How well do first-principles methods describe YAG (Y3Al5O12)?

Thermal expansion at 300 K
- calculated, r2SCAN: 6.5 10⁻⁶/K
- experiment: 6.9 10⁻⁶/K (garnet, single crystal)
- experiment: 7.7 10⁻⁶/K (cubic, single crystal)
- experiment: 8.2 10⁻⁶/K (single crystal)

Static dielectric constant
- calculated, RPBE: 13.4
- calculated, LDA: 11.1
- calculated, PBEsol: 11.7
- calculated, HSEsol: 10.7
- calculated, PBE: 12.5
- calculated, r2SCANh: 10.8
- calculated, PBE+D3: 11.8
- calculated, PBE0: 11.1
- calculated, HSE06+D3: 10.5
- calculated, r2SCAN+D3: 10.9
- calculated, HSE06: 11.2
- calculated, r2SCAN: 11.1
- calculated, r2SCAN+D4: 10.9
- calculated, revPBE+D3: 11.7
- experiment: 10.6 (garnet, single crystal, microwave frequency)
- experiment: 10.8 (garnet, ceramic)

Lattice constant a
- calculated, PBE: 12.11 Å
- calculated, PBE0: 11.99 Å
- calculated, MS2: 12 Å
- calculated, PBEsol: 11.99 Å
- calculated, r2SCAN0: 11.95 Å
- calculated, SCAN: 11.99 Å
- calculated, r2SCANh: 11.98 Å
- calculated, vdW-DF-cx: 12.01 Å
- calculated, HSE06: 11.99 Å
- calculated, LDA: 11.88 Å
- calculated, optB86b-vdW: 12.04 Å
- calculated, r2SCAN: 12.01 Å
- calculated, BLYP: 12.2 Å
- calculated, rev-vdW-DF2: 12.05 Å
- experiment: 12.01 Å (cubic, 300 K)
- experiment: 12 Å (cubic)
- experiment: 12.002 Å (garnet)